Relaxed structures from a DFT study of the gas-phase protolysis RuF5 + CH3OH → Ru(CH3O)F4 + HF

They can include metastable forms and fragments. Learned potentials proposed many of the starting structures.

A free molecule (1 C, 4 F, 3 H, 1 O and 1 Ru atoms, quartet), relaxed in ωB97X-D3(BJ):
10
pbc="F F F"
Ru 1.26 -0.021 -0.252
C -1.475 0.07 0.292
H -1.339 -0.499 1.224
H -2.276 0.815 0.403
H -1.685 -0.608 -0.548
O -0.293 0.836 0.015
F 2.348 1.013 0.808
F 0.555 -1.31 -1.37
F 1.857 0.911 -1.718
F 1.047 -1.209 1.146

A free molecule (1 C, 4 F, 3 H, 1 O and 1 Ru atoms, doublet), relaxed in ωB97X-D3(BJ):
10
pbc="F F F"
Ru -0.411 -0.502 1.07
C 0.44 0.689 -1.335
H 1.444 0.899 -0.943
H 0.443 -0.268 -1.871
H 0.09 1.505 -1.983
O -0.52 0.654 -0.257
F -1.252 -2.04 0.74
F -1.968 0.229 1.823
F 1.165 -1.248 0.315
F 0.569 0.082 2.442

The reactants' complex (1 C, 5 F, 4 H, 1 O and 1 Ru atoms, quartet), relaxed in ωB97X-D3(BJ):
12
pbc="F F F"
Ru 0.305 -1.288 -0.074
F 1.315 -0.503 -1.395
F -0.757 -1.77 1.359
F 1.789 -1.432 0.99
F 0.482 -2.961 -0.719
F -1.217 -0.955 -1.065
C -0.3 1.737 -0.159
H 0.483 1.782 -0.923
H -1.277 1.552 -0.624
H -0.302 2.655 0.444
O 0.052 0.629 0.713
H -0.574 0.553 1.451
